DFT results

Compound  Symmetry  Theory  Formation energy [eV/atom]
NbMoN2  Pmm2  PBEsol  -0.93